Computed values

Crystal  Space group  Case  Functional  Perpendicular strain ε⊥ along the (0001) normal [%]
CdBe7S5Se3  P3m1  +1.5% biaxial strain in the (0001) plane  DFT-r2SCAN  -0.582
ordered GaSe0.75S0.25  P63mc  +2.4% equibiaxial strain in (0001)  r²SCAN+D3(BJ)  -1.418
HgS6Te2Zn7  P3m1  +2% equibiaxial strain in (0001)  DFT-r2SCAN  -1.188
Cd5SSe5Zn  R3  -1% equibiaxial strain in (0001)  DFT-HSE06  0.830